Formula & Space group & Functional & Result \\
\hline
Hf₂CrZn & P4/mmm & r2SCAN with spin–orbit coupling & orbital moments (spins along c, Hf) -0.047 μB; orbital moments (spins along a, Hf) -0.038 μB \\
Ca2AuGa5 & Cmcm & DFT-r2SCAN & field gradient Vzz (Au) 32.5 ×10²¹ V/m²; field gradient's asymmetry (Au) 0.08; quadrupole coupling size (Au) 429 MHz; highest NQR line (Au) 215 MHz \\